Calculated properties

[r2SCAN+rVV10] amorphous SiO2 with 4.1 OH per nm², etch step (*O)2SiF2 + CHF3(g) → (*O)SiF3 + *OCHF2 (CHF3 breaking the Si-O back bond; once the site has reacted with 1 HF), at the Si that starts bonded to F at 1.57, F at 1.58, O at 1.60 and O at 1.61 Å, whose 1.61 Å bond breaks, 1.45 nm² cell (remark: one patch of a glass that a learned potential made; one site of one small amorphous model; the saddle may be that of another motion; the surface is metastable, as it has a lower form; charges from the smooth valence density): combined Bader charge at the saddle point of the atoms originally in the gas phase = -0.04 e
[r2SCAN+rVV10] bare MgO(100) slab, etch step COF2(g) → COF (on 1 Mg and 1 O) + F (on 2 Mg) (COF2 breaking its C-F bond), 1.41 nm² supercell (remark: the saddle covers only a later part of the step; the saddle may be that of another motion; charges from the smooth valence density): combined Bader charge at the saddle point of the atoms originally in the gas phase = -0.42 e
[r2SCAN+rVV10] clean w-ZnO(10-10), etch step HBr(g) → Br (on 1 Zn) + H (on 1 O) (HBr splitting its H-Br bond, starting over Zn and O), 1.34 nm² supercell (remark: charges from the smooth valence density): total Bader charge of the gas-derived atoms in the adsorbed product state = 0.07 e
[r2SCAN+rVV10] β-Si3N4(0001) with NH2 and NH coverages of 6.0 and 6.0 nm⁻², etch step (*N)2(*NH)SiBr + H2O(g) → (*N)2SiBr(OH)···*NH2 (H2O adding across the Si-N back bond (to *NH)), 1.50 nm² supercell (remark: charges from the smooth valence density): combined Bader charge at the saddle point of the atoms originally in the gas phase = -0.15 e
[r2SCAN+rVV10] bare AlN(10-10), etch step CH3Cl(g) → CH3 (on 1 Al and 1 N) + Cl (on 1 Al) (CH3Cl breaking its C-Cl bond), 0.93 nm² cell (remark: charges from the smooth valence density): combined Bader charge at the saddle point of the atoms originally in the gas phase = -0.26 e, total Bader charge of the gas-derived atoms in the adsorbed product state = -0.58 e
[r2SCAN+rVV10] adsorbate-free amorphous InGaZnO4, etch step *GaBr2 + HBr(g) → *GaBr2-Br + H (on 1 Br) (HBr splitting its H-Br bond; once the site has reacted with 2 HBr), at a site with one Ga that starts bonded to O at 1.86, O at 1.96, O at 2.01, O at 2.03 and Br at 2.36 Å, 1.16 nm² cell (remark: one patch of a glass that a learned potential made; the reference surface relaxed to a lower form; the site starts with other ligands than the equation's; charges from the smooth valence density): total Bader charge of the gas-derived atoms in the adsorbed product state = -0.32 e
[r2SCAN+rVV10] adsorbate-free amorphous Al2O3, etch step HBr(g) → Br (on 1 Al) + H (on 1 O) (HBr splitting its H-Br bond, starting over Al and O), 1.11 nm² supercell (remark: one patch of a glass that a learned potential made; charges from the smooth valence density): total Bader charge of the gas-derived atoms in the adsorbed product state = -0.16 e